Calculated properties

compound; symmetry; system; theory; result
SnZnRhRu; F-43m; -; r2SCAN+rVV10; volume 14.7 Å3/atom
Pt5Pd7Nb4; Cm; -; PET-OMat-S (machine-learned potential); "Hill shear modulus 88.59 GPa; VRH-averaged elastic modulus E 234.2 GPa; highest zone-center phonon frequency of the computed cell 209.3 cm⁻¹; mixing enthalpy with respect to Pmmn NbPt3 and Pmmn NbPd3 -28.69 meV atom⁻¹; ν_H 0.322; isotropic aggregate V_P 4.952 km s⁻¹"
BiInNi2; P-6m2; neutral V(Bi) (site 1 of 2), supercell size: 36 atoms; HSE06 hybrid DFT; DOS near E_F (about ±0.4 eV) 0.452 states/eV per atom
Ga2GeO5; Cmcm; (001) surface, 14.4 Å film; SevenNet-l3i5 (machine-learned potential); surface energy γ 0.98 J/m2